Simulation summary

r²SCAN+rVV10 predicts that the (10-14) surface of SnGeTe2 (space group R3m) has a surface energy γ of 0.3 J/m2.